Simulation summary

CuIr<sub>2</sub>O<sub>6</sub> (P4<sub>2</sub>/mnm, #136); r2SCAN; net magnetic moment μ 0.00 μ_B/atom
Ca<sub>3</sub>SeS<sub>2</sub> (P-3m1, #164), (10-11) surface plane, terminated by a half-occupied layer of Ca, with S, Ca and Se beneath; r2SCAN; outward relaxation of surface Ca atoms relative to the slab center -0.24 angstrom